According to DFT-PBEsol, Ti₂CrB₂ (No. 127) has a modulus of rigidity of 180 GPa and a Young modulus of 430 GPa.